Simulation summary

When YSeH (space group P-6m2, hexagonal) is calculated with DFT (PBEsol), the calculated band gap is 1.36 eV.
When Cd5SnSe4Te2 (space group Pmm2, orthorhombic) is calculated with r2SCAN meta-GGA, the calculated band gap is 0.00 eV.
When WNb2O6 (space group C2, monoclinic) (in the WTi2O6 lattice) is calculated with HSE06 hybrid DFT, the calculated band gap is 0.00 eV.
When CsY2TlTe4 (space group P-6m2, hexagonal) (+2.4% (0001) biaxial strain) is calculated with HSE06 hybrid DFT, the calculated band gap is 1.77 eV.